When Rh replacing Hf in ordered Hf$_{0.5}$Zr$_{0.5}$O$_2$ (Pc, #7) (net spin moment: 0 μB for charge -1, 1 μB for charge -2) is calculated with r2SCAN + one-dimensional multiphonon theory with HSE06 coupling (remark: from an extrapolated curve; depends on where the coupling is taken; such values missed their lab check badly, and real capture can be far faster), the σ$_n$ (direct multiphonon, 300 K, q = -1) is 9.7e-17 cm².
When an added Ir atom in a-La$_2$O$_3$ (net charge 0, mean of per-cell minimum-energy sites) is calculated with HSE06 on r2SCAN geometries (remark: not checked against measurements; a learned potential made the glass; charge or spin leaves the guest in some cells; the glass settled further in some cells), the solution energy relative to a free iridium atom is -4.40 eV.
When a wurtzite-type Al$_{0.75}$Y$_{0.25}$N(0001) capacitor with C-terminated TaC(111) electrodes at zero bias (8 cation layers thick, ordered alloy with zigzag minority-cation chains, rock-salt TaC strained to match the film, abrupt single-domain model, interface with the polarization pointing away from it) is calculated with r2SCAN+rVV10 (remark: not checked against measurements; the electrode is strained by up to 6.2%), the distance between the film's outermost cation plane and the first electrode plane is 1.91 angstrom, the first-layer buckling of the electrode is 0.14 angstrom, the electrode Bader charge (half nearest the interface) is 1.58 e/nm², the average net Bader charge of the outermost N in the film is -1.83 e and the maximum protrusion of film nitrogen beyond the film's outermost cations is 0.58 angstrom.
When the etch step (*Si)3CH + Br(g) → (*Si)3C• + HBr(g) (Br• taking H) on 4H-SiC(000-1), with one H on each top C atom (0.98 nm² cell) is calculated with r2SCAN+rVV10 (remark: on the hexagonally stacked one of this polytype's two terraces; without the halogen atom's spin-orbit coupling), the ZPE correction to the reaction energy (separated reactants → separated products) is -0.13 eV.
We ran r2SCAN molecular dynamics on one impact of a neutral 25 eV Xe atom on monolayer of WSe2 (incident along the normal, aimed at a point 0.1 Å from the highest W atom, on a line that passes 1.84 Å from Se at the top and 1.87 Å from Se at the top, slab at 0 K, depths below the host's highest atom, negative above it) (remark: one trajectory, not a mean) and found that its ΔPE at 77.9 fs is 17.42 eV, its ΔPE at 119.1 fs is 17.61 eV, its ΔPE at 161.1 fs is 18.89 eV, its ΔPE at 196.7 fs is 10.74 eV, its ΔPE at 250.8 fs is 9.48 eV and its ΔPE at 276.9 fs is 9.30 eV.
We ran rev-vdW-DF2 on I-precovered Mo(321) (6.3 I per nm²) with adsorbed SiH$_4$ (supercell area of 1.11 nm²) (remark: an adsorbed state may be short-lived; it may split as it lands) and found that its minimum adsorbate–surface Si–Mo distance is 2.48 angstrom, its minimum adsorbate–surface H–Mo distance is 1.88 angstrom and its length of the longest Si-H bond within the adsorbed species is 1.88 angstrom.
When Sr replacing Zn in wurtzite ZnO (P6$_3$mc, #186) (1e20 neutral defects per cm³ at 300 K, in the relaxation time approximation) is calculated with r2SCAN + T-matrix and Boltzmann transport (remark: this method missed its lab check), the phonon frequency f_50 at 50% of the accumulated κ$_{ph}$ is 2.6 THz and the phonon mean-free-path threshold below which 50% of heat conduction occurs is 45 nm.
We ran r2SCAN+rVV10 on the reaction Te-O + NH3 → Te-NH2 + H-O of one molecule with one Te-O bond in amorphous TeO2 (at one 1.99 Å bond picked as typical, with the attacked Te bonded to 4 O, and the leaving O to 2 Te at an angle of 126° to the bond) (remark: this method missed its lab check on reaction energies; a learned potential made the glass; other bonds change too) and found that its product-state energy with the free molecule plus empty glass as the zero of energy (negative = more stable) is 0.88 eV.
We ran PBEsol ΔSCF on r2SCAN+rVV10 geometries on a C atom (in C6H15O3Si; bonded to 2 H, O and C; C-O 1.45 Å, C-C 1.51 Å; one of 2 alike) of reacted Si(OEt)4 (split into C6H15O3Si (on Hf and O) and C2H5O (on Hf)) on clean m-HfO$_2$(001) (coverage 0.95 × 10¹⁴ cm⁻²) (remark: not checked against measurements; the surface is metastable, as it has a lower form; other products may be lower) and found that its C 1s binding energy shift relative to the C bonded to 2 H, O and C in Si(OEt)4 vapor is 0.62 eV.
We ran r2SCAN+rVV10//rev-vdW-DF2 on CH$_3$C adlayer on the Al-terminated Ni$_2$Al$_3$ (10$\bar{1}$1) facet (supercell area of 1.21 nm²) (remark: not checked against measurements) and found that its average formation energy per adsorbate at a coverage of 0.8 nm⁻², relative to gas-phase CH$_4$ and H$_2$ is 1.01 eV, its average formation energy per adsorbate at a coverage of 4.1 nm⁻², relative to gas-phase CH$_4$ and H$_2$ is 1.18 eV, its average formation energy per adsorbate at a coverage of 5.0 nm⁻², relative to gas-phase CH$_4$ and H$_2$ is 1.46 eV, its average formation energy per adsorbate at a coverage of 5.8 nm⁻², relative to gas-phase CH$_4$ and H$_2$ is 1.66 eV and its average formation energy per adsorbate at a coverage of 8.3 nm⁻², relative to gas-phase CH$_4$ and H$_2$ is 2.13 eV.
When a short-circuited Ir(111)/Hf$_{0.5}$Zr$_{0.5}$O$_2$(111)/Ir(111) capacitor with the film in the ferroelectric Pca2_1 phase (6 cation planes thick, ordered alloy, fcc Ir strained to fit the film, abrupt single-domain model, polarization counted from cubic fluorite, with 1 O removed for each outermost cation at its top interface, polarized away from the top interface) is calculated with PBEsol with a finer k-mesh on r2SCAN+rVV10 geometries (remark: the same calculation in HSE06 missed its lab check), the E$_C$ − E$_F$ at the interface that the polarisation points away from is 1.37 eV, the Φ$_n$ (P pointing toward the interface) is 1.87 eV, the hole injection barrier at the electrode from which the polarization points away is 2.64 eV and the hole Schottky barrier height with polarization pointing toward the interface is 2.14 eV.
We ran r2SCAN ΔSCF on r2SCAN+rVV10 geometries on a surface Co atom (bonded to 9 Co, and to O of the adsorbate; 0.1 Å above the adsorbate-free surface's top heavy atom; one of 2 alike) beside the adsorbed product of the step OH* → O* + H* (earlier: OH is adsorbed alone) on clean Co(0001) (coverage 1.19 × 10¹⁴ cm⁻²) (remark: the product may have lower forms; about the mean of a spin-split line) and found that its binding energy offset of the cobalt 2p3/2 photoemission peak from the substrate's own peak is 0.05 eV, its initial-state Co 2p3/2 chemical shift referenced to the substrate signal is 0.02 eV and its relaxation contribution to the Co 2p3/2 chemical shift with respect to the substrate peak is 0.03 eV.
When the gas-phase dissociation Mg(OH)(hfac) → Mg(OH) + hfac (hfac: hexafluoroacetylacetonato) is calculated with B2GP-PLYP-D3(BJ)//ωB97X-D3(BJ) (remark: not checked against measurements), the bond dissociation energy D_0 is 5.53 eV.
We ran PBEsol on r2SCAN geometries on H on O's site (2.0 Å into the amorphous SiO2 from the electrode's outer plane; nearest its centre are H at 0.0 Å, Si at 1.5 Å and Ti at 2.1 Å) in a stack of sandwich of non-crystalline SiO$_2$ between TiN(001) slabs (oxygen content raised by 1.7 atoms per nm²) (remark: atoms' shifts narrowly missed their lab check; one small model of the interface) and found that its defect-induced initial-state O 1s CLS of a single atom at 3.0 Å from the centre of the defect is -0.37 eV, its defect-induced initial-state N 1s CLS of a single atom at 3.0 Å from the centre of the defect is 0.01 eV, its defect-induced initial-state Si 2p CLS of a single atom at 3.0 Å from the centre of the defect is -0.16 eV and its defect-induced initial-state Si 2p CLS of a single atom at 3.2 Å from the centre of the defect is -0.05 eV.
When RuCp2 adsorbed on graphite(0001) (molecularly adsorbed at 0.77 per nm²) is calculated with r2SCAN+rVV10, the energy cost of deforming the surface to its adsorbed geometry is 0.00 eV, the distortion energy of the adsorbate, E$_{dist}$,ads is 0.00 eV, the adsorbate-surface interaction energy relative to the deformed fragments is -0.55 eV and the non-local van der Waals contribution to the adsorption energy is -0.44 eV.
We ran RPBE//rev-vdW-DF2 on the reaction Co(acac)3* → Co(CH3C(O)CHC(CH2)O)(acac)2* + H* on Si-terminated CoSi2(111) precovered with 2.0 N(CH3)2 per nm² (1.49 nm² cell, acac: acetylacetonate) (remark: it binds differently on the clean surface) and found that its transition-state energy relative to that on the clean surface, both referenced to the gas phase is 0.89 eV.
We ran harmonic transition-state theory on rev-vdW-DF2 on the ALD surface step Ru(CH$_2$CHCHCH$_2$)(CO)$_3$* + O* → Ru(CO)$_3$* + CH$_2$CHCHCH$_2$O* on Ru(0001) with 10.1 nm⁻² of preadsorbed O (supercell area of 1.59 nm²) (remark: this method missed its lab check on clean surfaces' barriers; a ligand is bound by another atom than usual; the barrier may be too low, as DFT didn't follow the whole path; a lower path may have been missed; only an estimate, as no saddle converged; may be too fast, as any rise to the separated fragments isn't counted) and found that its common logarithm of the rate constant of the forward reaction in s⁻¹ per site, at 200 °C and unit coverages is -10.8, its common logarithm of the rate constant of the forward reaction in s⁻¹ per site, at 300 °C and unit coverages is -6.2 and its common logarithm of the rate constant of the forward reaction in s⁻¹ per site, at 400 °C and unit coverages is -2.9.
We ran r2SCAN on (111) cleavage with Sc replacing Ir atoms at the fracture plane in Ir (Fm$\bar{3}$m, #225) (3.91 Sc atoms/nm² (1 per 4 primitive in-plane cells), charge-neutral supercell, cleavage plane between atomic layers 2.22 Å apart, Sc in the crystal prior to cleavage) and found that its Sc Bader charge is 1.60 e, its d$_{min}$(Sc-Ir) is 2.718 angstrom and its expansion perpendicular to the sheet is 0.09 angstrom.
When an ordered monolayer of the alcohol C4H10O (R-OH → RO* + ½ H2, R = butyl) on clean Cu(100) is calculated with r2SCAN+rVV10 on rev-vdW-DF2 geometries (remark: not checked against measurements; a small difference, which magnifies errors), the reaction energy per additional molecule as coverage goes from 3.94 to 4.51 nm⁻² (negative if favourable) is -1.0 eV and the reaction energy per additional molecule as coverage goes from 4.51 to 5.26 nm⁻² (negative if favourable) is -1.0 eV.
When WOCl$_4$ adsorbed on the silicon-terminated (112) face of tetragonal WSi$_2$ already carrying 14.5 silicon adatoms per square nanometer (supercell area of 1.24 nm²) is calculated with r2SCAN+rVV10//rev-vdW-DF2 (remark: the same calculation in rev-vdW-DF2 missed its lab check on clean surfaces; the surface itself rearranges; the layer rearranges into a lower form than its reference; the search may have missed a lower arrangement of the layer), the energy of adsorption (negative = exothermic) is -2.23 eV.
When K replacing Ga in hexagonal GaN (charge 0, spin 1, about Cs symmetry, nucleus: N with 4 Ga at 1.92 to 1.96 Å, 2.84 Å from the atom with the most spin, mean of 2 alike) is calculated with DD-PBE0 on HSE06 geometries, the isotropic hyperfine parameter A$_{iso}$ of ¹⁴N is 1.96 MHz, the ¹⁴N anisotropic hyperfine constant b (A∥ = a + 2b) is 1.29 MHz, the e²Qq/h (¹⁴N) is -0.18 MHz and the atomic spin population (Voronoi partitioning) is 0.044 electrons.
We ran HSE06 on r2SCAN geometries on a Ga atom (bonded to 4 O; to 5 O without the defect; 3.03 Å from the defect) at an O vacancy holding one H (charge +1; as H on metal; the missing O was bonded to 1 In and 3 Ga; nearest metals Ga at 1.9 Å, Ga at 1.9 Å, Ga at 2.4 Å, In at 2.7 Å and Ga at 3.2 Å) in amorphous indium gallium oxide with an atomic In:Ga ratio of 1:2 (remark: such values missed their lab check; a learned potential made the glass) and found that its ⁷¹Ga quadrupole coupling constant (C_Q) is -18.0 MHz.
We ran HSE06-D3(BJ)//r2SCAN+rVV10 on the etch step (*Ge)2(*GeBr)GeBr + H2O(g) → (*Ge)2GeBr(OH) + *GeHBr (H2O breaking the Ge-Ge dimer bond) on Ge(100)-2×1 with the dangling bond of every dimer atom saturated by one Br (cell area 1.28 nm²) (remark: r2SCAN+rVV10 missed its lab check on barriers) and found that its ΔE‡ relative to the adsorbed reactants is 1.89 eV, its transition state energy E$_{TS}$ referenced to the free reactants is 1.46 eV, its reverse barrier height is 0.31 eV and its overall activation barrier ΔE‡ (largest uphill difference between any state and a subsequent one) is 1.89 eV.
We ran transition-state theory with Eckart tunneling on ωB97M-V//ωB97X-D3(BJ) on the gas-phase silylation Pt(MeCp)(CH3)3 + Si2Cl6 → Pt(SiCl3)(MeCp)(CH3)2 + SiCl3CH3 (remark: not checked against measurements; part of the path wasn't followed, so the barrier may be higher; a far lower saddle may exist) and found that its log10 k at 100 °C (high-pressure limit, k in cm³ molecule⁻¹ s⁻¹) is -44.1, its log10 k at 200 °C (high-pressure limit, k in cm³ molecule⁻¹ s⁻¹) is -38.3, its log10 k at 300 °C (high-pressure limit, k in cm³ molecule⁻¹ s⁻¹) is -34.5 and its log10 k at 400 °C (high-pressure limit, k in cm³ molecule⁻¹ s⁻¹) is -31.9.
When a Ga atom (bonded to 4 O at 1.83 to 1.88 Å) in amorphous indium gallium oxide with an atomic In:Ga ratio of 1:5 (quenched sample no. 7, free of defects) is calculated with r2SCAN (remark: such values missed their lab check; a learned potential made the glass; the sign means little, as η is near 1), the ⁷¹Ga quadrupole coupling constant (C_Q) is -7.6 MHz and the EFG asymmetry parameter η is 0.90.
We ran binary-encounter-Bethe (BEB) theory on Hartree-Fock orbitals with an ωB97M-V threshold on gaseous SnMe(SiH3) (name: methyl(silyl)tin) (remark: this method missed its lab check) and found that its maximum total electron-impact ionization cross section is 12.4 Å².
We ran r2SCAN on an H atom (neighbours In at 1.74 Å (which has 4 O); nearest O at 2.74 and 2.76 Å) at an O vacancy holding one H (charge -1; as H on metal; the missing O was bonded to 4 In; nearest metals In at 2.0 Å, In at 2.0 Å, In at 2.5 Å, In at 2.5 Å and Zn at 3.4 Å) in amorphous In-Ga-Zn oxide (In:Ga:Zn = 10:1:1) (remark: such values missed their lab check, which had only other elements; a learned potential made the glass; it may ionize in a larger cell; metals trap two of the electrons, and in HSE06 such forms are almost never as stable as charge +1) and found that its C_Q (e²qQ/h) of ²H is 0.058 MHz and its EFG asymmetry parameter η is 0.07.
We ran ωB97X-D3(BJ) on the ligand-exchange pathway from SiHCl(CH$_3$)$_2$ + AlH$_3$ to SiH$_2$ClCH$_3$ + AlH$_2$(CH$_3$) in the gas phase and found that its Δ$_r$S(298 K, 1 bar) is 26.2 J/(mol K) and its reaction zero-point energy change ΔE$_{ZPE}$ is 1.9 kJ/mol.
We ran HSE06 ΔSCF on r2SCAN+rVV10 geometries on a Cl atom (in C2H3Cl2HfO2; bonded to Hf; one of 2 alike) of the adsorbed product of the step O-HfCl3* + AcOH → O-HfCl2(OAc)* + HCl (earlier: HfCl4 binds at O-H and loses Cl as HCl) on silanol-terminated SiO$_2$ (α-cristobalite, (101) face) with 4.9 single ≡Si–OH sites per nm² (coverage 0.61 × 10¹⁴ cm⁻²) (remark: its lab check passed, but had no case like this; the product may have lower forms) and found that its Cl 2p3/2 BE (vs. E$_{vac}$ of the adsorbate-free surface, one-point calibration to experiment) is 204.77 eV.
We ran r2SCAN on a free-standing (112) slab, 1.75 nm thick, of NbP (I4$_1$md, #109) (16 atomic planes, top and bottom surfaces differ, upper one terminated by Nb) (remark: not checked against measurements; magnetic here, unlike the bulk, perhaps spuriously) and found that its energy per atom relative to the bulk crystal at 0 K is 0.247 eV atom⁻¹ and its effective surface energy γ$_{eff}$ at 0 K (excess energy per nominal area) is 2.16 J/m^2.
We ran r2SCAN+rVV10 on the 8-formula-unit perovskite CaTiO$_3$ cell containing 1 La and 1 Li in place of Ca atoms (unstressed, most stable arrangement identified, Pm space group, pseudo-cubic notation with a ≤ b ≤ c) (remark: not checked against measurements; the perovskite cell's tilts and polarity may come from its cation order) and found that its average inter-octahedral bond angle at the shared anions is 153.9 deg and its maximum lattice angle deviation from 90° is 1.0 deg.
When the reaction Rh(C2H4)2(Cp)* → Rh(C2H4)2* + (Cp)* on Rh(211) precovered with 11.2 H per nm² (supercell area of 1.78 nm²) is calculated with harmonic transition-state theory on optB88-vdW//rev-vdW-DF2 (remark: the same calculation in rev-vdW-DF2 missed its lab check on clean surfaces' barriers; an adsorbate's ring lies on the surface, and has nearly left its metal; an adsorbed state may be short-lived; no saddle, as the path falls straight to the products; may be too fast, as any rise to the separated fragments isn't counted), the base-10 logarithm of the forward reaction rate constant in s⁻¹ at 200 °C is 12.2, the base-10 logarithm of the forward reaction rate constant in s⁻¹ at 300 °C is 12.4 and the base-10 logarithm of the forward reaction rate constant in s⁻¹ at 400 °C is 12.6.